Task: estimate the ωB97M-V//ωB97X-D3(BJ) result for the gas-phase dissociation LaCl3(SMe2)⁺ → LaCl2(SMe2)⁺ + Cl (remark: not checked against measurements).
Answer: dissociation energy at 0 K 1.74 eV

Q: What does r2SCAN+rVV10 give for pseudomorphic Ir on bare TaC(100) (1 monolayer)?
A: The vacuum level relative to the Fermi level is 4.49 eV, the shortest adlayer–C(substrate) interatomic distance, first adlayer is 1.93 Å, the Bader charge per atom in the first layer is -0.43 e, the abs(ms) per atom in the topmost layer, Hirshfeld partitioning is 0.00 μ_B and the d-band center of the top layer relative to the Fermi level is -2.00 eV.

Q: What does PBE0-D3(BJ)//ωB97X-D3(BJ) give for gaseous CF2ClBr (name: bromochlorodifluoromethane) (remark: not checked against measurements)?
A: The EA_ad is 1.13 eV and the anion vertical detachment energy is 2.99 eV.

Task: estimate the ωB97X-D3(BJ) result for gaseous SnHCl⁻ (doublet, anion of: chlorohydridotin).
Answer: Hirshfeld charge of the tin atom -0.35 e, Hirshfeld charge of the hydrogen atom -0.20 e, Hirshfeld charge of the chlorine atom -0.45 e, Hirshfeld ρs(Sn) 0.92, Hirshfeld ρs(H) 0.03 and Hirshfeld ρs(Cl) 0.05